GGA-PBEsol predicts that sodium antimonite (#99) (+2% biaxial strain in the (110) plane) has a mean distance to the nearest neighbour of 2.149 Å, a shortest distance from Sb to its first shell of neighbours of 2.101 Å, a longest distance from Sb to its first shell of neighbours of 2.101 Å and a strain normal to the (110) plane of -0.391 %.

DFT-LDA gives ScTaPd6 (P4/mmm) (+4.5% uniaxial strain along [001], other dimensions held) (remark: doubtful) a density of states within about 0.2 eV of the Fermi level of 0.240 states/eV per atom.

GGA-PBEsol predicts that ordered Sn$_{0.5}$Ge$_{0.5}$O$_2$ (#113) (remark: without LO-TO splitting) has a highest zone-center phonon frequency of 781 cm-1.

EAM (force field) predicts that Mo$_6$CoAg (#200) (+1.6% biaxial strain in the (001) plane) has an energy relative to the unstrained cell of 11.58 meV/atom and a mean in-plane stress, positive in tension of 7.153 GPa.